{"compound": "the reaction CH2CCH* → CH2C* + CH* on Ir(111)", "method": "harmonic transition-state theory on rev-vdW-DF2", "remark": "this method missed its lab check on barriers", "lg(k_fwd/s⁻¹) at 200 °C": 4.8, "lg(k_fwd/s⁻¹) at 300 °C": 6.3, "lg(k_fwd/s⁻¹) at 400 °C": 7.3, "log10 of the reverse rate coefficient in s⁻¹ per surface site at 300 °C, for unit coverages of the reacting species": 0.3}
{"compound": "CH3CH* + O* → CH2CH* + OH* on Ru(10-15)", "method": "harmonic transition-state theory on optB88-vdW//rev-vdW-DF2", "remark": "the same calculation in rev-vdW-DF2 missed its lab check on barriers", "log10(k_f/s⁻¹) at 200 °C, per site at unit coverages": -3.8, "log10(k_f/s⁻¹) at 300 °C, per site at unit coverages": -1.1, "log10(k_f/s⁻¹) at 400 °C, per site at unit coverages": 0.9, "log10 of the reverse rate coefficient in s⁻¹ per surface site at 300 °C, for unit coverages of the reacting species": 0.6}
{"compound": "H-transfer step from adsorbed CH3C(CH3)N to the Mo(321) surface, CH3C(CH3)N* → CH3C(CH2)N* + H*", "method": "harmonic transition-state theory on RPBE//rev-vdW-DF2", "lg(k_fwd/s⁻¹) at 200 °C": 8.9, "lg(k_fwd/s⁻¹) at 300 °C": 9.5, "lg(k_fwd/s⁻¹) at 400 °C": 9.9, "log10 of the reverse rate coefficient in s⁻¹ per surface site at 300 °C, for unit coverages of the reacting species": 4.3}
{"compound": "Rh(c-CCH2CH2CHCHCH2CH2CH)* → Rh* + c-CCH2CH2CHCHCH2CH2CH* on Rh(211)", "method": "harmonic transition-state theory on rev-vdW-DF2", "remark": "this method missed its lab check on barriers; DFT didn't follow the whole path; the saddle is mainly another motion than the bond's breaking", "lg(k_fwd/s⁻¹) at 200 °C": -2.5, "lg(k_fwd/s⁻¹) at 300 °C": 0.1, "lg(k_fwd/s⁻¹) at 400 °C": 2.0, "log10 of the reverse rate coefficient in s⁻¹ per surface site at 300 °C, for unit coverages of the reacting species": 1.4}